| Compound | Space group | System | Method | Remark | Surface energy [J/m2] |
|---|---|---|---|---|---|
| Sc$_{4}$FeCo$_{3}$(1 0 0) | I4/mmm | 10.8 Å film | HISS | doubtful: it includes the strain energy of another functional's geometry | -0.51 |
| Zr2ZnN | Cmcm | (001) surface, 4.4 Å film | PET-MAD-S 1.6 (machine-learned potential) | - | 1.73 |
| V$_{2}$Pt(1 0 1) | I4/mmm | 12.9 Å film | DFT-HSE06 | doubtful: it includes the strain energy of another functional's geometry | 2.54 |
| Mg4YAg | Pmma | (001) surface, 7.6 Å film | DFT-r2SCAN | - | 1.02 |
| CaMg5P4 | P-3m1 | (11-20) surface, 4.2 Å film | DFT (LDA) | doubtful: it includes the strain energy of another functional's geometry | 0.93 |
| PtPd$_{4}$Cu$_{4}$(0 0 1) | I4/mmm | 5.6 Å film | DFT-HSE06 | doubtful: it includes the strain energy of another functional's geometry | 1.50 |
| Au2Zn3 | Fdd2 | (100) surface, 6.9 Å film | MACE-MPA-0 (machine-learned potential) | - | 0.56 |
| CrIr3 | Pm-3m | (111) surface, 4.4 Å film | DFT-r2SCAN | doubtful | 2.51 |
| Cu$_{2}$CdSiSe$_{3}$Te(0 1 0) | Cm | 4.1 Å film | rev-vdW-DF2 | doubtful: it includes the strain energy of another functional's geometry | 0.47 |
| SrSeO$_{4}$(0 0 1) | I4$_{1}$/a | 12.1 Å film | rSCAN | doubtful: it includes the strain energy of another functional's geometry | 0.48 |
| SrAuIn(1 0 0) | Pnma | 7.7 Å film | DFT-PBEsol | - | 0.86 |
| CoPtSi(1 1 0) | F$\bar{4}$3m | 7.7 Å film | MACE-MPA-0 (machine-learned potential) | - | 1.75 |
| Au$_{2}$GaSn$_{2}$(0 1 0) | Cmc2$_{1}$ | 13.0 Å film | r2SCAN+rVV10 | - | 0.78 |
| Cd$_{3}$HgO$_{4}$(1 1 0) | Pmn2$_{1}$ | 9.6 Å film | DFT-HSE06 | doubtful: it includes the strain energy of another functional's geometry | 0.73 |
| PdAuCuSn$_{2}$(11$\bar{2}$0) | P3m1 | 8.8 Å film | DFT-PBEsol | - | 0.83 |
| TaNiGa(11$\bar{2}$0) | P$\bar{6}$m2 | 4.1 Å film | DFT-PBEsol | - | 2.08 |